Bi2 Br9 K3 (P321) was studied in r2SCAN+rVV10, where its cell volume per atom equals 37 A^3/atom.
LiNbO3-type FeInO3 (R3c) was studied in r2SCAN meta-GGA, where its ρ equals 6.43 g/cm3, its ΔE vs. competing phases equals 48 meV atom⁻¹ and its cohesive energy per atom equals 4.84 eV atom⁻¹.
Within r2SCAN meta-GGA, C1 La5 Sb3 (P63/mcm) is found to have a ρ of 6.66 g/cm3, a ΔE vs. competing phases of -15 meV atom⁻¹, a cohesive energy per atom of 5.00 eV atom⁻¹ and a N(E_F) of 0.61 per eV per atom.
Within r2SCAN+rVV10, Cd1 Cl4 Tl2 (P4/mmm) is found to have a ρ of 5.04 g/cm3, a ΔE vs. competing phases of 138 meV atom⁻¹ and a cohesive energy per atom of 2.81 eV atom⁻¹.
Ca1 H4 K2 (I4/mmm) was studied in r2SCAN meta-GGA, where its net spin moment equals 0.0 μ_B/atom.
Within HSE06 hybrid DFT, Rb2MnGeCl6 (Fm-3m) is found to have a cell volume per atom of 28 A^3/atom.
Cs1 F4 In1 (P4/mmm) was studied in DFT (PBE), where its cell volume per atom equals 21 A^3/atom.
Within HSEsol, Al1 Cs1 Te2 (I-42d) is found to have a net spin moment of 0.0 μ_B/atom.
In experiments on Co1 La1 O3 (perovskite, pseudocubic), the saturation moment per atom is 0.7 μB (10 K, per Co, at 25 kOe in plane; epitaxial film, tensile-strained on SrTiO3/Si(100), SQUID magnetometry). Within r2SCAN meta-GGA, Co1 La1 O3 (Pnma) is found to have a net spin moment of 0.4 μ_B/atom.
Al1 B1 O4 Sr1 (P-6) was studied in r2SCAN meta-GGA, where its cell volume per atom equals 11 A^3/atom.
Within HSE06 hybrid DFT, Er4 O9 Ra3 (R-3) (remark: 4f levels left out) is found to have a calculated bandgap of 4.7 eV.
Within DFT (PBEsol), Nd(OH)3·H2O (Pnma) is found to have a cell volume per atom of 9 A^3/atom.
When RhPS (pyrite type) is measured, the density is 6.14 g/cm³ (298 K, X-ray density). Within r2SCAN meta-GGA, RhPS (Pca21) is found to have a ρ of 6.06 g/cm3, a ΔE vs. competing phases of -215 meV atom⁻¹ and a cohesive energy per atom of 4.80 eV atom⁻¹.
Within r2SCAN+rVV10, TlAgMn2Te4 (I-4) is found to have a formation energy per atom of -0.3 eV atom⁻¹.
Cu1 Lu1 S2 (Pnma) was studied in r2SCAN+rVV10, where its calculated bandgap equals 1.9 eV.
Within r2SCAN meta-GGA, LiCu2FeO4 (C2/c) is found to have a formation energy per atom of -1.3 eV atom⁻¹.